Sr2InAlS5 (Cmc21)
functional: r2SCAN
remark: signs depend on the cell's orientation
piezoelectric constant e15: 0.06 C m⁻²
piezoelectric constant e24: 0.06 C m⁻²
piezoelectric constant e31: -0.14 C m⁻²
piezoelectric constant e32: 0.60 C m⁻²
piezoelectric constant e33: -0.06 C m⁻²

zinc-blende AgI
functional: r²SCAN+rVV10 and r²SCAN
remark: signs depend on the cell's orientation
piezoelectric constant e14: 0.23 C m⁻²

ordered CdTe0.5Se0.25S0.25 (I-42m)
functional: r²SCAN+rVV10 and r²SCAN
remark: signs depend on the cell's orientation
piezoelectric constant e14: 0.16 C m⁻²
piezoelectric constant e36: 0.16 C m⁻²

BaSi6N8 (Imm2)
functional: r2SCAN
remark: signs depend on the cell's orientation
piezoelectric constant e15: -0.20 C m⁻²
piezoelectric constant e24: 0.34 C m⁻²
piezoelectric constant e31: -0.66 C m⁻²
piezoelectric constant e32: 0.25 C m⁻²
piezoelectric constant e33: -0.64 C m⁻²

19H-SiC
functional: r2SCAN
remark: signs depend on the cell's orientation
piezoelectric constant e15: 0.02 C m⁻²
piezoelectric constant e22: -0.01 C m⁻²
piezoelectric constant e31: -0.02 C m⁻²
piezoelectric constant e33: 0.08 C m⁻²

ordered Mg0.2Cd0.8Te (R3m)
functional: r²SCAN+rVV10 and r²SCAN
remark: signs depend on the cell's orientation
piezoelectric constant e15: 0.05 C m⁻²
piezoelectric constant e22: 0.09 C m⁻²
piezoelectric constant e31: 0.06 C m⁻²
piezoelectric constant e33: -0.13 C m⁻²

C6H6CaCl2N2O (Pc)
functional: r²SCAN+rVV10 and r²SCAN
remark: signs depend on the cell's orientation
piezoelectric constant e11: 0.00 C m⁻²
piezoelectric constant e12: -0.04 C m⁻²
piezoelectric constant e13: -0.04 C m⁻²
piezoelectric constant e15: 0.02 C m⁻²
piezoelectric constant e24: 0.00 C m⁻²
piezoelectric constant e26: 0.01 C m⁻²

La3MnO6 (Cmc21)
functional: r²SCAN+U and HSE06
remark: signs depend on the cell's orientation
piezoelectric constant e15: -0.03 C m⁻²
piezoelectric constant e24: 0.00 C m⁻²
piezoelectric constant e31: -0.14 C m⁻²
piezoelectric constant e32: -0.38 C m⁻²
piezoelectric constant e33: -0.21 C m⁻²

tetragonal spinel Zn2GeO4
functional: r2SCAN
remark: signs depend on the cell's orientation
piezoelectric constant e14: 0.01 C m⁻²

AgZnGaS3 (Cm)
functional: r2SCAN
remark: signs depend on the cell's orientation
piezoelectric constant e11: -0.20 C m⁻²
piezoelectric constant e12: 0.03 C m⁻²
piezoelectric constant e13: 0.19 C m⁻²
piezoelectric constant e15: 0.10 C m⁻²
piezoelectric constant e24: -0.08 C m⁻²
piezoelectric constant e26: 0.01 C m⁻²

ordered CuGa0.5Al0.5Se2 (I-4)
functional: r2SCAN
remark: signs depend on the cell's orientation
piezoelectric constant e14: -0.02 C m⁻²
piezoelectric constant e15: 0.04 C m⁻²
piezoelectric constant e31: 0.01 C m⁻²
piezoelectric constant e36: -0.01 C m⁻²

ABW-type CsAlSiO4
functional: r2SCAN
remark: signs depend on the cell's orientation
piezoelectric constant e15: -0.14 C m⁻²
piezoelectric constant e24: -0.08 C m⁻²
piezoelectric constant e31: 0.03 C m⁻²
piezoelectric constant e32: -0.37 C m⁻²
piezoelectric constant e33: -0.07 C m⁻²

bazirite (BaZrSi3O9)
functional: r2SCAN
remark: signs depend on the cell's orientation
piezoelectric constant e22: 0.17 C m⁻²

ZnIn2Te3S (P1)
functional: r²SCAN+rVV10 and r²SCAN
remark: signs depend on the cell's orientation
piezoelectric constant e21: -0.01 C m⁻²
piezoelectric constant e22: 0.05 C m⁻²
piezoelectric constant e23: 0.00 C m⁻²
piezoelectric constant e24: -0.10 C m⁻²
piezoelectric constant e25: 0.16 C m⁻²
piezoelectric constant e26: 0.00 C m⁻²

MnCr2SnO6 (R3)
functional: r²SCAN+U and HSE06
remark: signs depend on the cell's orientation
piezoelectric constant e11: -0.18 C m⁻²
piezoelectric constant e14: 0.08 C m⁻²
piezoelectric constant e15: -0.16 C m⁻²
piezoelectric constant e22: -0.22 C m⁻²
piezoelectric constant e31: -0.08 C m⁻²
piezoelectric constant e33: 0.88 C m⁻²

BaPdIrO6 (P312)
functional: r²SCAN and HSE06
remark: signs depend on the cell's orientation
piezoelectric constant e14: -0.13 C m⁻²
piezoelectric constant e22: -0.17 C m⁻²